First-principles data

1. monoclinic HfO2 in P21/c, no. 14, barium–tantalum defect pair (Ba_Hf–Ta_Hf), spin state with total moment 1 μB for defect charge +2 and 0 μB for defect charge +1: HSE (remark: the host itself traps this carrier about as well) (+2/+1) charge transition level above the VBM 0.54 eV, (+2/+1) charge transition level below the CBM 5.18 eV
2. free-standing (010) slab of antipolar orthorhombic (Pbca) Hf0.5Zr0.5O2 with 5 cation layers, clean slab, Hf and Zr on alternating planes, indexed to a 10.0 × 5.2 × 5.1 Å bulk cell: LDA on r2SCAN+rVV10 geometries (remark: not checked against measurements; it may have no barrier to the lower form; only metastable) surface formation energy (mean of both faces) 1.93 J m-2, energy with respect to the bulk monoclinic (P21/c) phase 637.9 meV per cation, absolute vacuum-level difference between the two surfaces 0.80 eV
3. gaseous SiFClBr, name: bromochlorofluorosilyl radical: G0W0@ωB97X-D3(BJ)//ωB97X-D3(BJ) (remark: not checked against measurements) ionization energy of occupied level 13, counted from the highest, degenerate levels grouped 26.2 eV, ionization energy of occupied level 14, counted from the highest, degenerate levels grouped 37.8 eV
4. aqueous [Bi(C2H8N2)2(H2O)4]³⁺, distorted dodecahedral, singlet, ligand bound by 4 amine N; ligand, in any protonation state: ethylenediamine: ωB97M-V/SMD//B3LYP-D4 with no outer waters IAO partial charge of Bi 1.61 e, mean intrinsic atomic orbital charge per ethylenediamine ligand 0.54 e, ⟨q_IAO⟩ of the H₂O ligands 0.08 e, most positive IAO partial charge among the hydrogen atoms 0.426 e
5. GaN(0001), with NH2 on three in four of the top Ga atoms and NH3 on the rest, after adsorbing 1.0 HF per nm², 1.05 nm² cell: r2SCAN+rVV10 (remark: from a provisional projection; the polar slab has an unscreened field) initial-state average ICOHP of the back bonds to N left unbroken, for surface Ga that gains 1 added F neighbours -5.66 eV, mean ICOHP of remaining gallium–nitrogen back bonds after the modification at surface Ga attached to 1 added F -6.01 eV
6. amorphous SiO2 surface carrying 4.1 × 10¹⁴ OH/cm², band of the antisymmetric Si-C stretch of CH3 bonded to Si (mixed with the rock of CH3 bonded to Si; motion of the slab's own bonds; 2 modes per cell) at the reacting site after the step O-H* + SiMe3Cl → O-SiMe3* + HCl, A_cell = 1.5 nm²: r2SCAN+rVV10 (remark: one small patch, and a learned potential made the glass; the product may have lower forms) mean bond length ⟨r⟩ of the stretching bonds 1.863 Å, Cartesian interatomic force constant along the bond 15.1 eV/Å²
7. bare Ta(110), C atom (bonded to 3 H and N; one of 4 alike) of intact adsorbed SiMe2(NMe2)2, coverage 0.81 per nm²: RPBE ΔSCF on r2SCAN+rVV10 geometries (remark: not checked against measurements; at best metastable, as a reacted form is lower) EB(C 1s) + Φ(adsorbate-free surface) − EB(C 1s, C bonded to 3 H and N in SiMe2(NMe2)2 gas) -0.30 eV
8. Sc-Pt-Ga compound ScPtGa in Pnma, no. 62, (010) single crystal, in-plane transport perpendicular to [100], fully diffuse surface scattering (p = 0): r2SCAN + a Boltzmann size-effect model (remark: not checked against measurements; its bulk resistivity comes from a calculation that missed its lab check) resistivity at 295 K for a film thickness of 5 nm 64.2 micro-ohm cm, resistivity at 295 K for a film thickness of 10 nm 53.2 micro-ohm cm, resistivity at 295 K for a film thickness of 20 nm 47.2 micro-ohm cm